Compound; System; Theory; Remark; Result
Cl2 adsorbed on Si(111), with one CH3 on each top Si atom; coverage 0.87 per nm², intact; r²SCAN+rVV10; the gap nearly closes, so it's sensitive to the cell and method; "deformation energy of the surface 0.00 eV; deformation energy of the adsorbate 0.01 eV; interaction energy of the deformed adsorbate and surface -0.21 eV; nonlocal dispersion term of the adsorption energy -0.12 eV; zero-point energy change on adsorption 0.00 eV; highest harmonic wavenumber of the adsorbate 356 cm-1"
H2O adsorbed on hydroxylated monoclinic HfO2(-111), with 2.3 terminal OH, 2.3 bridging OH and 2.3 H2O per nm²; coverage 0.76 per nm², intact; r²SCAN+rVV10; -; "deformation energy of the surface 0.47 eV; deformation energy of the adsorbate 0.06 eV; interaction energy of the deformed adsorbate and surface -1.63 eV; nonlocal dispersion term of the adsorption energy -0.15 eV; zero-point energy change on adsorption 0.12 eV; highest harmonic wavenumber of the adsorbate 3726 cm-1"
H2O adsorbed on α-cristobalite SiO2(101) with 2.4 OSiMe3 and 2.4 OH per nm²; coverage 0.61 per nm², intact; r²SCAN+rVV10; one of several forms of this termination; "deformation energy of the surface 0.14 eV; deformation energy of the adsorbate 0.01 eV; interaction energy of the deformed adsorbate and surface -0.97 eV; nonlocal dispersion term of the adsorption energy -0.15 eV; zero-point energy change on adsorption 0.12 eV; highest harmonic wavenumber of the adsorbate 3731 cm-1"
SiMe3(OEt) adsorbed on hydroxylated anatase TiO2(001), with 4.7 terminal OH per nm²; molecular adsorption, coverage 0.78 nm⁻²; r²SCAN+rVV10; the real surface's reconstruction is left out; "deformation energy of the surface 0.08 eV; deformation energy of the adsorbate 0.05 eV; interaction energy of the deformed adsorbate and surface -1.05 eV; nonlocal dispersion term of the adsorption energy -0.39 eV"
tricarbonyl(2,3-dimethylbutadiene)ruthenium adsorbed on hydroxylated α-Al2O3(0001), with 15.3 bridging OH per nm²; molecular adsorption, coverage 0.73 nm⁻²; r²SCAN+rVV10; -; "deformation energy of the surface 0.03 eV; deformation energy of the adsorbate 0.01 eV; interaction energy of the deformed adsorbate and surface -0.80 eV; nonlocal dispersion term of the adsorption energy -0.47 eV"